Calculated properties

monoclinic Cr₂O₅ (C2/c, #15) / r2SCAN+U / volumetric mass density: 4.56 g/cm3 / electronic DOS g(E_F): 0.311 per eV per atom
orthorhombic Mn₃Rb₂Te₄ (Ibam, #72) / r2SCAN+rVV10 / volumetric mass density: 4.76 g/cm3 / energy above the convex hull of competing phases: -67 meV per atom / cohesive energy: 3.36 eV atom⁻¹
Li2MgSnS4 (I-4) / DFT-r2SCAN / volumetric mass density: 2.66 g/cm3 / energy above the convex hull of competing phases: -10 meV per atom / cohesive energy: 3.71 eV atom⁻¹
tetragonal HRbTe₂V₂ (P4/mmm, #123) / DFT-r2SCAN / volumetric mass density: 5.15 g/cm3 / energy above the convex hull of competing phases: -65 meV per atom / cohesive energy: 3.58 eV atom⁻¹
KCoO2 (P21/c) / r2SCAN+U / volumetric mass density: 3.31 g/cm3 / energy above the convex hull of competing phases: 44 meV per atom [measured: KCoO2 (tetragonal, P4/nmm): density = 3.65 g/cm³ (powder, directly measured, not X-ray density)]
GaCrO3 (P21/m) / r2SCAN+U / volumetric mass density: 5.07 g/cm3 / energy above the convex hull of competing phases: 19 meV per atom
In2TeSe2 (P61) / r2SCAN+rVV10 / volumetric mass density: 5.40 g/cm3 / energy above the convex hull of competing phases: 27 meV per atom / cohesive energy: 3.20 eV atom⁻¹
cubic BiTe (Fm3̄m, #225) / DFT-PBE / volumetric mass density: 8.13 g/cm3 / energy above the convex hull of competing phases: 132 meV per atom / cohesive energy: 2.55 eV atom⁻¹ / electronic DOS g(E_F): 0.77 per eV per atom [measured: BiTe (tsumoite, P-3m1): density = 8.16 g/cm³ (measured specific gravity)]
orthorhombic BH₆Sc (Pban, #50) / r2SCAN+rVV10 / volumetric mass density: 1.80 g/cm3 / energy above the convex hull of competing phases: 32 meV per atom / cohesive energy: 3.42 eV atom⁻¹ / electronic DOS g(E_F): 0.03 per eV per atom
cubic Cd₃Nb (Pm3̄m, #221) / DFT-r2SCAN / volumetric mass density: 9.16 g/cm3 / energy above the convex hull of competing phases: 105 meV per atom / cohesive energy: 2.31 eV atom⁻¹ / electronic DOS g(E_F): 0.40 per eV per atom
monoclinic ClFO₂ (Cc, #9) / DFT-r2SCAN / volumetric mass density: 2.13 g/cm3 / energy above the convex hull of competing phases: 1 meV per atom / cohesive energy: 2.22 eV atom⁻¹
Eu2H2ICl (P4mm) / DFT-r2SCAN / volumetric mass density: 5.86 g/cm3 / energy above the convex hull of competing phases: 15 meV per atom / cohesive energy: 3.47 eV atom⁻¹